[r²SCAN] ZrTiCN (P4/mmm, no. 123), (110) surface plane, thickness t = 6.7 Å: density of states within about 0.2 eV of the Fermi level = 0.288 states/eV per atom
[GGA-PBEsol] Pt2InAs (Pmn21), (100) surface, 5.6 Å film: density of states within about 0.2 eV of the Fermi level = 0.510 states/eV per atom
[r²SCAN] Ru2NbTi (Fm-3m, no. 225), (110) surface plane, thickness t = 6.6 Å (remark: doubtful): density of states within about 0.2 eV of the Fermi level = 0.612 states/eV per atom
[WC] Ge (P6_3/mmc, no. 194), (0001) surface plane, thickness t = 5.0 Å: density of states within about 0.2 eV of the Fermi level = 0.308 states/eV per atom
[r²SCAN] hcp Li (P6_3/mmc, no. 194): density of states within about 0.2 eV of the Fermi level = 0.453 states/eV per atom, mean Fermi velocity = 8.702 10⁵ m/s
[GGA-PBEsol] Ni4WTi (C2/m, no. 12), (100) surface plane, thickness t = 11.6 Å: density of states within about 0.2 eV of the Fermi level = 0.910 states/eV per atom
[GGA-PBEsol] PtCoSi2 (Pmc2_1, no. 26), (010) surface plane, thickness t = 11.8 Å: density of states within about 0.2 eV of the Fermi level = 0.308 states/eV per atom
[GGA-PBE] SnAuCu (I4/mmm, no. 139), (001) surface plane, thickness t = 6.4 Å (remark: doubtful): density of states within about 0.2 eV of the Fermi level = 0.360 states/eV per atom
[GGA-PBE] ordered TiGe0.5Si1.5 (C2, no. 5), (100) surface plane, thickness t = 6.4 Å: density of states within about 0.2 eV of the Fermi level = 0.659 states/eV per atom
[GGA-PBE] TaHfN2 (P-6m2, no. 187), (11-20) surface plane, thickness t = 9.1 Å: density of states within about 0.2 eV of the Fermi level = 0.477 states/eV per atom
[BLYP] MnFe (P4/mmm), (110) surface, 6.9 Å film (remark: doubtful): density of states within about 0.2 eV of the Fermi level = 1.835 states/eV per atom
[GGA-PBEsol] ordered Nb0.5Ta0.5Mo (Fm-3m, no. 225): density of states within about 0.2 eV of the Fermi level = 0.587 states/eV per atom